{"formula": "AgCuAl", "case": "(100) surface slab, thickness ≈ 8 Å", "xc": "LDA", "work function [eV]": 4.39}
{"formula": "BaCO3", "sg": "Pnma", "case": "(001) surface, 17.7 Å film", "xc": "HSE06@PBE", "ionization energy [eV]": 5.49}
{"formula": "3C-SiC", "sg": "F-43m", "case": "(110) surface, 7.7 Å film, hydrogen-capped", "xc": "HSE06@PBE", "theoretical band gap [eV]": 3.04, "experimental value": "bulk SiC (3C, F-43m): band gap = 2.3 eV (indirect)"}
{"formula": "WMoO6", "sg": "P4mm", "case": "neutral O vacancy (next to 1 Mo), under -1.6% of biaxial strain in the (001) plane, 32-atom cell", "xc": "PBE", "remark": "doubtful: the moment doesn't fit the electron count, so bands are partly filled on this k-mesh", "net spin moment of the cell [μB]": 0.535, "largest spin moment on one atom [μB]": 0.176}
{"formula": "(100) ordered Ge0.5Si0.5O2 surface", "sg": "No. 31", "case": "8.4 Å thick", "xc": "PBEsol", "electron affinity [eV]": 5.72}
{"formula": "ZnCo2S4", "sg": "No. 227", "case": "neutral S monovacancy, relative to the pure elements, supercell of 28 atoms", "xc": "PBEsol", "formation energy [eV]": 2.45}
{"formula": "Ta2VC3", "case": "(001) film, about 14 Å thick ({110} on the underlying cubic axes), with Mo for the outermost Ta", "xc": "PBE", "density of states within about 0.2 eV of the Fermi level [states/eV per atom]": 0.500}
{"formula": "HfZr3Ge2Si6", "sg": "No. 5", "xc": "PBE", "remark": "doubtful: it includes the strain energy of another functional's geometry", "formation energy [eV/atom]": -0.53}
{"formula": "ordered Sn0.5Ge0.25Si0.25", "sg": "No. 115", "case": "neutral antisite Sn on the Ge sublattice, +0.5% biaxial (001) strain, 32-atom supercell, elemental reference states", "xc": "PBE+D3", "remark": "doubtful: it includes the strain energy of another functional's geometry", "formation energy [eV]": 0.30}
{"formula": "ordered Ta0.5Nb0.5Te4", "sg": "No. 89", "xc": "LDA", "formation energy [eV/atom]": -0.29}
{"formula": "CuAu-I In0.5Al0.5As", "case": "neutral As monovacancy, relative to the pure elements, supercell of 32 atoms", "xc": "MACE-MPA-0 (machine-learned potential)", "formation energy [eV]": 2.47}
{"formula": "ordered AlAs0.75P0.25", "sg": "No. 215", "case": "Ni-for-Al substitution, substituted fraction x = 1/16", "xc": "PBE", "remark": "doubtful: the moment doesn't fit the electron count, so bands are partly filled on this k-mesh", "net spin moment of the cell [μB]": 1.888, "largest spin moment on one atom [μB]": 0.897}